Computed values

According to PBEsol with a finer k-mesh on r²SCAN+rVV10 geometries, a polar Pca2_1 Hf0.5Zr0.5O2(001) slab between the Ti faces of two TiN(111) electrodes shorted together (8 cation planes thick, ordered alloy, rock-salt TiN strained to fit the film, single domain, polarization counted from cubic fluorite, with Sn in place of all the outermost cations at its top interface, at the bottom electrode) (remark: the same calculation in r2SCAN+rVV10 missed its lab check; an interface reacted; includes any change in the interface's bonding) has an n-type SBH difference between polarization states (away from minus toward the electrode) of 0.31 eV.
At the PBEsol with a finer k-mesh on r²SCAN+rVV10 geometries level, a ferroelectric Pca2_1 Hf0.5Zr0.5O2(001) film sandwiched between Mo(110) electrodes under short-circuit conditions (8 cation planes thick, ordered alloy, bcc Mo strained to fit the film, single domain, polarization counted from cubic fluorite, with In in place of all the outermost cations and 1/2 O removed for each outermost cation at its top interface, at the top electrode) (remark: the same calculation in r2SCAN+rVV10 missed its lab check; an interface reacted; includes any change in the interface's bonding) shows an n-type SBH difference between polarization states (away from minus toward the electrode) of 0.88 eV.